DFT results

1. antiperovskite Ca3SbN: the study of doping limits (r2SCAN, against HSE06's band edges) n-type doping limit below the conduction-band bottom -1.00 eV, p-type doping limit above the valence-band top -0.33 eV, lower doping limit -1.00 eV
2. OsZr3O (space group Cmcm, #63): r²SCAN elongation of the equilibrium shape 1.03, flatness of the equilibrium shape 1.2, share of the equilibrium shape on its main form of face 22 %, mean surface energy of the equilibrium shape 1.789 J/m², formation energy of a 5 nm particle -1.181 eV per atom, sphericity of the equilibrium shape 0.94
3. RuLa3Ge3 (space group C2/m, #12): r²SCAN volume 25 Å³/atom
4. BaPdSi (space group P213), (110) surface: r²SCAN adsorption energy of whole N2 in r2SCAN -0.36 eV